Task: estimate the r2SCAN result for ordered Ge0.5Si2.5N4 (Pm) (under biaxial strain of -2% in the (010) plane).
Answer: d_max from Si to its first coordination shell 1.745 angstrom and out-of-plane strain normal to (010) 0.889 %

Q: What does PBEsol give for ordered Si0.375Ge0.625 (Pm) (under biaxial strain of +2% in the (010) plane)?
A: The d_max from Si to its first coordination shell is 2.465 angstrom and the out-of-plane strain normal to (010) is -0.985 %.

Task: estimate the PBE result for NiCoGeSi (Pmc2_1) (under biaxial strain of -1.5% in the (100) plane).
Answer: d_max from Si to its first coordination shell 2.751 angstrom and out-of-plane strain normal to (100) 2.626 %

Q: What does PBEsol give for ordered TiGe0.25Si1.75 (C2) (under uniaxial strain of -1.5% in the [001] direction)?
A: The d_max from Si to its first coordination shell is 3.198 angstrom and the average transverse strain is 0.244 %.

Q: What does PBEsol give for PtPdGeSi (Pm) (under biaxial strain of +0.5% in the (001) plane)?
A: The d_max from Si to its first coordination shell is 2.926 angstrom and the out-of-plane strain normal to (001) is -0.541 %.

Q: What does r2SCAN give for Ti2NbSi2Ge (P2/m) (under biaxial strain of +4.5% in the (001) plane)?
A: The d_max from Si to its first coordination shell is 3.187 angstrom and the out-of-plane strain normal to (001) is -3.659 %.

Task: estimate the PBEsol result for Si5Ge7 (Cm) (at 3 GPa).
Answer: d_max from Si to its first coordination shell 2.389 angstrom and ΔV/V -3.409 %

Task: estimate the PBEsol result for ordered Sn0.5Si0.5O2 (Cmmm) (under biaxial strain of -2% in the (001) plane).
Answer: d_max from Si to its first coordination shell 1.873 angstrom and out-of-plane strain normal to (001) 1.460 %

Q: What does r2SCAN give for Pt3Ta5Si8 (Pm) (under biaxial strain of +1.5% in the (001) plane)?
A: The d_max from Si to its first coordination shell is 3.126 angstrom and the out-of-plane strain normal to (001) is -1.543 %.

Q: What does r2SCAN+D3(BJ) give for SiPCl (P1) (under uniaxial strain of -1.6% in the [001] direction)?
A: The d_max from Si to its first coordination shell is 2.130 angstrom and the average transverse strain is 0.253 %.

Q: What does PBE give for ordered Si0.25Ge0.75O2 (C2) (under biaxial strain of -2.4% in the (010) plane)?
A: The d_max from Si to its first coordination shell is 1.634 angstrom and the out-of-plane strain normal to (010) is 1.099 %.

Q: What does PBE give for ordered NiSi0.75Ge0.25 (Pm) (under uniaxial strain of +2% in the [100] direction)?
A: The d_max from Si to its first coordination shell is 2.749 angstrom and the average transverse strain is -0.669 %.